DFT results

compound	method	remark	segregation energy from its most stable site in bulk Ru (negative if bound) [eV]
H diffusion along the [1-210] symmetric tilt boundary with a (20-21) boundary plane in hcp Ru	DFT (PBEsol)	the same calculation in r2SCAN missed its lab check	-0.26